Computed values

* free-standing Hf0.5Zr0.5O2 slab (parent phase: polar orthorhombic Pca21, orientation: (101), cation layers: 8), [001] polar axis, alternating Hf/Zr cation planes, OH⁻ adsorption on the positive face and H⁺ adsorption on the negative face, 1 of each per 74 Å² (1×2) cell: r2SCAN+rVV10 (remark: not checked against measurements) mean Bader charge of the cations in cation layer 7 from the face the polarization points toward 2.67 e, mean Bader charge of the cations in cation layer 8 from the face the polarization points toward 2.61 e
* free-standing HfO2 slab (parent phase: polar orthorhombic Pca21, orientation: (011), cation layers: 8), c as the polar axis, biaxial strain of +3%, OH⁻/H⁺ adsorbed on the positive/negative polar surfaces, 1 each per 39 Å²: r2SCAN+rVV10 (remark: not checked against measurements) mean Bader charge of the cations in cation layer 7 from the face the polarization points toward 2.68 e, mean Bader charge of the cations in cation layer 8 from the face the polarization points toward 2.60 e
* unsupported (01-12) slab of corundum-type α-Ga2O3 (space group R-3c) containing 7 cation layers, Miller indices referred to a 5.0 × 5.0 × 13.4 Å cell, clean surface: r2SCAN+rVV10 (remark: not checked against measurements) mean Bader charge of the cations in cation layer 7 from the higher-vacuum-level face 1.92 e
* free-standing ZrO2 slab (parent phase: polar orthorhombic Pca21, orientation: (110), cation layers: 7), polar axis along c, clean surfaces: r2SCAN+rVV10 (remark: not checked against measurements) mean Bader charge of the cations in cation layer 7 from the higher-vacuum-level face 2.59 e
* a free-standing (210) film of 14 cation layers cut from rock salt (Fm-3m) MgO, bare: r2SCAN+rVV10 (remark: not checked against measurements) ⟨q_Bader⟩ of cations in cation layer 7 (surface layer = 1, average of both faces) 1.67 e